Calculated properties

* surface reaction SiH$_3$N(CH$_3$)$_2$* → SiH$_2$N(CH$_3$)$_2$* + H* over CoSi(100) (Co/Si termination) at a Me-amd coverage of 3.2 per nm², 1.56 nm² cell, Me-amd: N,N'-dimethylacetamidinate: harmonic transition-state theory on r2SCAN+rVV10//rev-vdW-DF2 (remark: the same calculation in rev-vdW-DF2 missed its lab check on clean surfaces' barriers; it may split as it lands; the layer has a lower arrangement that the search missed; the slab's lower magnetic state isn't used; may be too fast, as any rise to the separated fragments isn't counted) log10 of the forward rate constant in s⁻¹ at 200 °C 10.8, log10 of the forward rate constant in s⁻¹ at 300 °C 11.3, log10 of the forward rate constant in s⁻¹ at 400 °C 11.6
* La_Hf in the Mo(110)–m-HfO$_2$(010)–Mo(110) capacitor stack, 8.0 Å from the electrode's outer plane at interface 1, in the monoclinic HfO2, at a site bonded to 7 O, 9.4×10¹³ per cm²: LAK (remark: one site in one model) charge state of the defect when the electrode sets the Fermi level -1 e, change in the electrode's Bader electron count caused by the defect -0.26, atoms-in-molecules (AIM) net charge on the lanthanum atom 2.17 e
* gaseous POBr, name: bromooxophosphorus: binary-encounter-Bethe (BEB) theory on G0W0 levels//ωB97X-D3(BJ) (remark: not checked against measurements) ⟨σ$_{ion}$ v⟩ for Maxwellian electrons at kT_e = 2 eV 1.9e-16 m³/s, ⟨σ$_{ion}$ v⟩ for Maxwellian electrons at kT_e = 3 eV 1.7e-15 m³/s, ⟨σ$_{ion}$ v⟩ for Maxwellian electrons at kT_e = 5 eV 1.2e-14 m³/s, ⟨σ$_{ion}$ v⟩ for Maxwellian electrons at kT_e = 10 eV 6.1e-14 m³/s
* triclinic Ge$_4$S$_3$Se (P-1), C at an interstitial site, an ordered alloy, with the pure elements as reservoirs: HSE06 (remark: a lower state may be missing; not checked against measurements) formation energy (E$_F$ = E$_g$/2) 3.03 eV, thermodynamically stable charge state at E$_F$ = E$_{VBM}$ + E$_g$/2 -2 e, formation energy E$_f$ of the defect with charge +2 for a Fermi level at the top of the valence band 2.63 eV, formation energy E$_f$ of the defect with charge +1 for a Fermi level at the top of the valence band 3.01 eV, formation energy E$_f$ of the defect with charge 0 for a Fermi level at the top of the valence band 3.42 eV, formation energy E$_f$ of the defect with charge -2 for a Fermi level at the top of the valence band 4.67 eV
* bare diamond(100), with symmetric dimers (2×1), surface C atom (bonded to 3 C, and to C of the adsorbate; 0.1 Å above the adsorbate-free surface's top heavy atom; one of 4 alike) beside intact adsorbed pyridine, coverage 0.99 per nm²: HSE06 ΔSCF on r2SCAN+rVV10 geometries C 1s BE (vs. E$_{vac}$ of the adsorbate-free surface, one-point calibration to experiment) 290.39 eV, binding energy offset of the carbon 1s photoemission peak from the substrate's own peak -0.61 eV
* amorphous Ga-Zn oxide (Ga:Zn = 5:1), Ga atom (bonded to 4 O at 1.83 to 1.86 Å), defect-free, quenched sample 8: HSE06 on r2SCAN geometries (remark: such values missed their lab check; a learned potential made the glass) ⁷¹Ga quadrupolar coupling constant C_Q 10.4 MHz
* N3≡Ga• + NH$_2$ near the polar-face SiO$_2$/Al$_{0.25}$Ga$_{0.75}$N interface, 0.6 Å into the Al0.25Ga0.75N from interface 1, the metal face, (0001), of Al0.25Ga0.75N against SiO2: HSE06 (remark: one site in one model; its depth differs with its charge; this method missed its lab check) isotropic N-14 hyperfine coupling constant of the atom with the largest spin density, charge state +1 39.1 MHz
* rearranged form of bare C54-TiSi2(001), after adsorbing 11.5 S per nm², removal of one surface atom as SiS(g), 1.57 nm² cell: r2SCAN+rVV10 (remark: not checked against measurements; a rebuilt layer, which a real surface needn't reach; an upper bound) E$_{removal}$ (easiest site found, any ligands from the surface) 3.16 eV